Relaxed structures from a DFT study of the P vacancy at the P core of the 90° Shockley partial in InP (F-43m)

They can include metastable forms and reference structures, such as a clean host or a free molecule. Learned potentials proposed many of the starting structures, and made any amorphous part.

The defect in the dipole's cell (In288P287, charge -1), relaxed in r2SCAN:
575
Lattice="20.4103 -20.5032 0.021 22.9027 20.5032 -0.0398 0 0 16.707" pbc="T T T"
P 11.415 -10.684 0.015
P 25.869 -10.65 0.003
In 21.091 -9.822 0.004
In 28.272 -9.815 0.001
P 21.148 -7.262 0.009
P 28.296 -7.265 0.02
In 8.954 -6.371 0.01
In 23.56 -6.392 0.007
In 30.694 -6.442 0.041
P 8.854 -3.814 0.009
P 16.494 -3.844 -0.002
P 23.72 -3.834 0.01
In 18.944 -2.987 0.007
In 26.133 -2.954 -0.003
P 19.38 -0.452 0.003
In 8.183 0.407 0.033
In 21.789 0.439 -0.009
P 22.074 2.989 0.006
P 29.339 2.972 0.02
P 15.001 3.108 -0.012
In 17.378 3.9 0.005
In 24.493 3.861 0.01
P 31.877 6.329 0.032
P 17.441 6.444 0.005
P 24.602 6.419 0.005
In 34.297 7.23 -0.02
In 19.833 7.282 0
In 27.022 7.267 0.013
P 12.639 9.806 -0.02
P 19.84 9.834 -0.007
P 27.054 9.828 -0.006
In 15.021 10.674 -0.001
In 22.236 10.694 -0.014
In 29.478 10.674 -0.002
P 14.965 13.233 0.008
P 29.444 13.239 -0.025
P 30.78 -3.893 0.076
P 3.52 -0.442 0.054
In 31.814 3.739 0.1
In 33.175 -3.115 0.245
In 14.553 0.593 0.204
P 33.827 -0.652 0.919
In 12.059 0.596 1.467
P 35.926 -0.629 1.699
P 12.759 -3.72 1.93
In 12.676 -6.3 2.029
In 40.795 0.44 1.969
P 11.423 3.04 2.015
In 6.749 3.895 2.03
In 9.059 7.281 2.034
In 20.957 14.091 2.047
P 20.818 16.648 2.006
In 23.207 17.513 2.018
P 22.803 20.058 2.01
P 17.606 -17.511 2.058
In 20.019 -16.653 2.076
P 19.903 -14.098 2.085
P 27.076 -14.061 2.068
In 15.02 -13.274 2.089
In 22.311 -13.243 2.089
P 15.035 -10.692 2.089
P 22.282 -10.686 2.091
P 29.442 -10.682 2.084
In 31.854 -9.905 2.095
In 10.217 -9.771 2.109
In 17.463 -9.827 2.094
In 24.682 -9.819 2.096
P 31.844 -7.373 2.104
P 17.522 -7.259 2.102
P 24.719 -7.266 2.1
P 10.234 -7.181 2.098
In 19.951 -6.405 2.099
In 27.119 -6.416 2.104
P 27.219 -3.861 2.104
P 5.223 -3.821 2.093
P 20.111 -3.844 2.109
In 36.499 -3.133 2.055
In 22.541 -2.968 2.095
In 29.612 -3.028 2.134
In 7.646 -2.917 2.135
In 15.289 -2.928 2.065
P 29.977 -0.486 2.088
P 15.915 -0.441 2.127
P 22.934 -0.425 2.096
In 4.774 0.429 2.12
In 18.292 0.422 2.121
In 25.367 0.453 2.056
P 4.385 2.976 2.063
P 18.509 2.981 2.093
P 25.695 3.001 2.102
In 35.513 3.708 2.06
In 20.904 3.85 2.101
In 28.147 3.835 2.122
In 13.785 3.945 2.052
P 35.498 6.309 2.06
P 21.007 6.408 2.091
P 28.237 6.402 2.104
P 13.835 6.48 2.083
In 30.677 7.226 2.128
In 16.239 7.276 2.084
In 23.409 7.277 2.096
P 16.231 9.825 2.08
P 23.438 9.838 2.078
P 30.708 9.811 2.09
In 18.627 10.667 2.076
In 25.849 10.697 2.082
P 18.571 13.219 2.053
P 25.812 13.259 2.06
In 28.231 14.119 2.068
In 34.228 -6.556 2.191
P 7.23 -0.378 2.249
P 33.006 2.867 2.241
P 34.171 -4.027 2.36
In 32.29 0.405 2.669
P 12.324 -0.418 3.862
In 37.087 0.424 3.918
P 39.566 -0.438 4.015
P 37.708 -3.907 4.146
In 11.65 -2.885 4.091
In 1.112 0.43 4.118
In 28.816 0.427 4.135
P 14.92 2.975 4.128
P 36.841 2.966 4.119
P 7.869 3.103 4.141
In 39.278 3.834 4.106
In 10.261 3.937 4.114
P 10.25 6.478 4.125
P 22.167 13.236 4.136
In 24.57 14.094 4.141
P 24.429 16.65 4.112
In 19.637 17.526 4.094
P 21.215 -17.521 4.164
In 23.617 -16.664 4.176
P 16.271 -14.108 4.17
P 23.499 -14.109 4.177
In 25.895 -13.253 4.175
In 18.691 -13.25 4.174
P 11.422 -10.683 4.191
P 18.675 -10.689 4.178
P 25.849 -10.701 4.182
In 28.246 -9.873 4.178
In 13.835 -9.77 4.169
In 21.089 -9.832 4.181
P 21.141 -7.273 4.185
P 28.246 -7.333 4.189
P 13.865 -7.184 4.151
In 30.66 -6.599 4.195
In 16.317 -6.366 4.187
In 23.546 -6.401 4.186
In 9.032 -6.242 4.191
P 30.629 -4.078 4.192
P 16.441 -3.802 4.198
P 23.688 -3.846 4.191
P 9.067 -3.633 4.196
In 3.932 -2.992 4.167
In 18.912 -2.967 4.193
In 26.093 -2.982 4.193
P 3.521 -0.449 4.158
P 26.431 -0.435 4.192
In 14.724 0.4 4.205
In 21.796 0.436 4.218
P 22.086 2.989 4.191
P 29.351 2.95 4.224
In 17.311 3.832 4.17
In 24.503 3.86 4.195
P 31.879 6.348 4.243
P 17.403 6.393 4.173
P 24.616 6.424 4.184
In 19.801 7.247 4.175
In 34.308 7.231 4.158
In 12.649 7.284 4.175
In 27.037 7.284 4.19
P 12.638 9.821 4.18
P 19.823 9.804 4.161
P 27.079 9.853 4.171
In 15.051 10.598 4.195
In 22.218 10.678 4.162
In 29.509 10.716 4.178
P 15.034 13.131 4.227
P 29.512 13.303 4.154
In 17.392 14.042 4.155
P 19.366 -0.434 4.258
In 31.847 3.769 4.335
In 32.923 -3.141 4.43
In 8.352 0.584 4.381
P 32.244 -0.661 5.119
In 10.839 0.585 5.655
P 30.198 -0.631 6.02
P 36.16 -0.508 6.058
In 40.821 0.434 6.109
P 17.589 -17.518 6.241
In 36.516 -3.055 6.218
P 11.425 3.036 6.18
In 13.816 3.857 6.232
P 13.828 6.414 6.249
P 35.557 6.399 6.246
In 9.06 7.275 6.227
P 18.596 13.191 6.232
P 25.796 13.246 6.233
In 20.971 14.092 6.225
In 28.214 14.102 6.232
P 20.84 16.651 6.185
In 23.224 17.522 6.202
P 22.848 20.072 6.172
In 20.008 -16.664 6.254
P 19.898 -14.105 6.265
P 27.075 -14.068 6.278
In 22.307 -13.251 6.268
In 15.069 -13.226 6.261
P 15.054 -10.658 6.254
P 22.276 -10.692 6.272
P 29.445 -10.682 6.269
In 31.85 -9.879 6.295
In 10.218 -9.777 6.282
In 17.48 -9.815 6.266
In 24.675 -9.827 6.268
P 17.535 -7.255 6.262
P 24.71 -7.274 6.277
P 31.843 -7.342 6.307
P 10.234 -7.187 6.276
In 34.242 -6.556 6.326
In 19.96 -6.403 6.274
In 27.113 -6.444 6.281
In 12.675 -6.303 6.266
P 27.199 -3.892 6.287
P 5.194 -3.846 6.251
P 20.115 -3.847 6.274
P 12.748 -3.717 6.274
In 29.597 -3.126 6.275
In 22.54 -2.974 6.286
In 7.608 -2.923 6.259
In 15.26 -2.913 6.312
P 6.978 -0.435 6.314
P 22.969 -0.436 6.303
In 4.604 0.42 6.288
In 18.137 0.431 6.336
In 25.379 0.459 6.321
P 4.371 2.98 6.252
P 18.481 2.98 6.269
P 25.697 3.005 6.291
In 20.889 3.839 6.274
In 28.143 3.848 6.294
In 35.642 3.837 6.263
In 6.747 3.884 6.257
P 20.996 6.402 6.267
P 28.236 6.41 6.286
In 16.227 7.236 6.27
In 30.678 7.229 6.331
In 23.4 7.269 6.268
P 16.242 9.782 6.284
P 23.427 9.831 6.254
P 30.707 9.814 6.276
In 18.633 10.641 6.252
In 25.84 10.685 6.256
P 34.212 -4.02 6.395
P 15.671 -0.376 6.431
P 33.226 2.934 6.419
In 33.883 0.462 6.718
P 10.568 -0.437 8.034
In 37.382 0.407 8.1
P 39.761 -0.455 8.244
P 21.206 -17.522 8.348
P 13.899 -7.236 8.33
P 37.72 -3.945 8.282
In 11.27 -2.905 8.262
P 26.695 -0.435 8.32
In 1.085 0.425 8.349
In 29.199 0.414 8.315
P 36.871 2.929 8.334
P 7.926 2.983 8.324
P 14.998 3.106 8.344
In 39.279 3.847 8.311
In 10.287 3.896 8.28
P 10.248 6.444 8.31
In 34.302 7.226 8.348
In 12.648 7.257 8.336
P 27.052 9.824 8.35
In 22.231 10.698 8.342
P 29.439 13.242 8.331
P 22.176 13.256 8.325
In 17.397 14.014 8.315
In 24.581 14.109 8.323
P 24.445 16.666 8.302
In 19.651 17.493 8.282
In 23.605 -16.659 8.357
P 16.278 -14.095 8.353
P 23.505 -14.099 8.358
In 18.697 -13.24 8.358
In 25.89 -13.198 8.351
P 11.418 -10.687 8.373
P 18.677 -10.677 8.359
P 25.872 -10.649 8.357
In 13.842 -9.809 8.352
In 21.093 -9.821 8.362
In 28.277 -9.81 8.354
P 21.146 -7.26 8.367
P 28.31 -7.258 8.368
In 8.951 -6.371 8.366
In 16.342 -6.396 8.358
In 23.558 -6.393 8.37
In 30.71 -6.413 8.384
P 30.798 -3.854 8.389
P 8.85 -3.814 8.364
P 16.5 -3.842 8.358
P 23.713 -3.833 8.375
In 3.956 -2.979 8.351
In 18.951 -2.983 8.375
In 26.125 -2.957 8.379
P 3.515 -0.441 8.416
P 19.396 -0.449 8.374
In 8.175 0.406 8.388
In 21.813 0.436 8.387
P 22.076 2.989 8.367
P 29.408 2.96 8.356
In 17.374 3.902 8.363
In 24.495 3.858 8.376
P 31.899 6.281 8.409
P 17.437 6.446 8.365
P 24.599 6.417 8.363
In 19.828 7.285 8.356
In 27.022 7.26 8.374
P 12.639 9.8 8.354
P 19.835 9.837 8.352
In 15.042 10.614 8.371
In 29.474 10.677 8.357
P 15.016 13.156 8.4
In 33.232 -3.122 8.546
In 31.912 3.667 8.531
In 14.549 0.592 8.56
P 33.998 -0.655 9.064
In 12.054 0.595 9.82
P 36.029 -0.662 9.99
P 12.758 -3.721 10.284
P 17.61 -17.51 10.432
In 20.022 -16.652 10.44
P 19.907 -14.096 10.445
P 27.079 -14.052 10.425
In 15.018 -13.286 10.444
In 22.315 -13.238 10.446
P 15.036 -10.7 10.445
P 22.291 -10.68 10.448
P 29.445 -10.664 10.442
In 17.463 -9.828 10.45
In 12.675 -6.302 10.384
In 36.538 -3.169 10.377
In 15.288 -2.929 10.421
In 40.799 0.44 10.393
P 4.386 2.981 10.42
P 11.421 3.039 10.37
P 18.507 2.984 10.449
In 35.496 3.665 10.434
In 6.75 3.902 10.386
In 13.783 3.944 10.408
P 35.503 6.279 10.415
P 21.003 6.414 10.447
P 13.836 6.479 10.442
In 9.061 7.296 10.391
In 23.404 7.282 10.449
P 23.434 9.842 10.433
P 30.709 9.805 10.441
In 18.628 10.669 10.442
In 25.846 10.699 10.434
P 18.574 13.221 10.432
P 25.808 13.262 10.416
In 20.96 14.092 10.415
In 28.227 14.124 10.423
P 20.823 16.648 10.393
In 23.21 17.515 10.391
P 22.808 20.061 10.396
In 31.849 -9.866 10.455
In 10.216 -9.775 10.464
In 24.691 -9.811 10.451
P 17.529 -7.258 10.459
P 24.736 -7.257 10.454
P 31.838 -7.327 10.466
P 10.233 -7.184 10.451
In 34.236 -6.556 10.53
In 19.959 -6.4 10.46
In 27.136 -6.402 10.455
P 27.255 -3.85 10.461
P 5.218 -3.817 10.451
P 20.133 -3.838 10.472
In 22.569 -2.96 10.473
In 29.646 -3.003 10.488
In 7.643 -2.915 10.49
P 30.177 -0.497 10.471
P 15.913 -0.44 10.482
P 23.033 -0.424 10.464
In 4.77 0.432 10.48
In 18.288 0.425 10.479
In 25.514 0.428 10.451
P 25.719 2.987 10.451
In 28.173 3.8 10.466
In 20.9 3.856 10.456
P 28.249 6.377 10.45
In 30.685 7.218 10.475
In 16.24 7.27 10.454
P 16.237 9.816 10.469
P 7.226 -0.376 10.606
P 33.067 2.647 10.648
P 34.207 -4.036 10.662
In 32.648 -0.029 11.132
P 12.321 -0.419 12.213
In 36.943 0.38 12.315
In 11.648 -2.886 12.443
P 39.478 -0.439 12.401
P 21.225 -17.514 12.526
In 23.626 -16.65 12.533
P 16.264 -14.119 12.528
P 23.513 -14.093 12.533
In 18.685 -13.252 12.53
In 25.908 -13.224 12.531
P 11.423 -10.695 12.542
P 18.68 -10.689 12.532
P 25.879 -10.666 12.536
In 13.833 -9.777 12.522
In 21.096 -9.825 12.536
In 28.275 -9.806 12.534
P 21.163 -7.264 12.54
P 28.306 -7.255 12.542
P 13.866 -7.19 12.504
In 16.317 -6.368 12.541
In 23.573 -6.385 12.545
In 9.032 -6.242 12.542
P 37.674 -3.887 12.531
P 9.066 -3.633 12.548
In 3.931 -2.989 12.528
In 18.916 -2.965 12.545
In 33.06 -2.67 12.543
P 3.52 -0.446 12.523
In 1.111 0.435 12.497
P 36.83 2.937 12.491
P 14.921 2.975 12.481
P 22.091 2.989 12.536
P 7.872 3.108 12.495
In 17.31 3.833 12.528
In 39.262 3.821 12.472
In 10.263 3.945 12.468
In 24.511 3.857 12.536
P 17.405 6.393 12.539
P 24.617 6.421 12.528
P 10.253 6.487 12.478
In 34.308 7.215 12.504
In 12.649 7.3 12.527
In 19.801 7.253 12.533
In 27.039 7.276 12.527
P 12.636 9.839 12.531
P 19.824 9.809 12.525
P 27.08 9.848 12.516
In 22.219 10.681 12.521
In 29.506 10.72 12.522
P 22.168 13.239 12.502
P 29.511 13.306 12.503
In 17.375 14.063 12.522
In 24.57 14.096 12.501
P 24.429 16.651 12.481
In 19.608 17.535 12.466
In 30.707 -6.419 12.551
P 30.796 -3.877 12.554
P 16.444 -3.803 12.551
P 23.753 -3.829 12.554
In 26.175 -2.956 12.576
P 19.381 -0.433 12.602
P 26.661 -0.425 12.582
In 14.718 0.401 12.557
In 21.817 0.434 12.551
In 29.148 0.399 12.633
P 29.367 2.96 12.585
In 31.85 3.727 12.623
P 31.889 6.317 12.575
In 15.041 10.637 12.565
P 15.008 13.176 12.604
In 8.356 0.589 12.733
In 10.842 0.59 14.007
P 35.81 -0.499 14.427
In 40.763 0.426 14.478
P 11.428 3.04 14.532
P 22.809 20.075 14.533
P 17.591 -17.519 14.599
In 20.008 -16.66 14.609
P 19.901 -14.1 14.619
P 27.081 -14.058 14.63
In 15.037 -13.257 14.614
In 22.311 -13.239 14.621
P 15.043 -10.681 14.606
P 22.293 -10.677 14.624
P 29.45 -10.663 14.62
In 10.218 -9.778 14.627
In 17.47 -9.826 14.617
In 24.694 -9.798 14.619
In 31.849 -9.844 14.636
P 17.534 -7.263 14.614
P 31.825 -7.304 14.648
P 10.234 -7.188 14.626
P 24.756 -7.24 14.631
In 19.961 -6.405 14.622
In 27.163 -6.373 14.634
In 34.177 -6.396 14.648
In 12.675 -6.305 14.616
P 5.2 -3.848 14.605
P 20.124 -3.849 14.621
P 12.747 -3.719 14.624
In 22.553 -2.974 14.627
In 36.422 -3.013 14.581
In 7.612 -2.922 14.612
P 22.986 -0.436 14.632
In 4.617 0.426 14.642
In 25.407 0.45 14.619
P 4.38 2.985 14.606
P 18.485 2.978 14.619
P 25.694 3.003 14.633
In 20.892 3.839 14.618
In 35.568 3.757 14.607
In 6.753 3.894 14.61
In 13.818 3.861 14.583
In 28.132 3.858 14.641
P 35.523 6.342 14.597
P 13.831 6.419 14.596
P 21.001 6.401 14.617
P 28.232 6.418 14.628
In 30.673 7.236 14.645
In 9.064 7.292 14.577
In 16.225 7.253 14.627
In 23.406 7.266 14.615
P 16.236 9.803 14.643
P 23.433 9.828 14.605
P 30.706 9.818 14.615
In 18.629 10.656 14.611
In 25.846 10.681 14.603
P 18.582 13.207 14.596
P 25.802 13.242 14.585
In 20.96 14.099 14.585
In 28.218 14.101 14.584
P 20.818 16.659 14.551
In 23.206 17.527 14.563
P 27.347 -3.816 14.654
P 34.058 -3.83 14.664
In 15.257 -2.914 14.66
In 29.77 -2.938 14.663
P 30.541 -0.456 14.691
P 6.987 -0.433 14.667
In 18.133 0.43 14.674
P 33.122 2.853 14.741
P 15.668 -0.376 14.778
In 33.322 0.304 15.143
P 10.575 -0.435 16.386
In 37.183 0.381 16.412
P 37.649 -3.912 16.64
In 11.273 -2.904 16.614
P 39.618 -0.448 16.579
In 29.07 0.419 16.612
In 10.29 3.899 16.631
P 24.45 16.662 16.646
In 19.595 17.507 16.629
P 21.212 -17.522 16.696
In 23.608 -16.657 16.708
P 16.265 -14.103 16.704
P 23.505 -14.097 16.709
In 18.687 -13.244 16.707
In 25.889 -13.198 16.703
P 18.674 -10.681 16.71
In 13.84 -9.81 16.7
P 13.897 -7.237 16.68
In 16.339 -6.399 16.706
In 3.96 -2.98 16.7
P 26.596 -0.419 16.692
In 1.091 0.425 16.686
P 36.841 2.926 16.675
P 7.93 2.984 16.675
In 39.259 3.838 16.653
P 10.251 6.448 16.657
In 12.652 7.263 16.68
P 22.18 13.252 16.672
In 17.364 14.043 16.667
In 24.584 14.105 16.672
